{"formula": "V3SnGe5", "sg": "C2", "xc": "r2SCAN+D3(BJ)-ATM", "calculated bandgap energy [eV]": 0.00}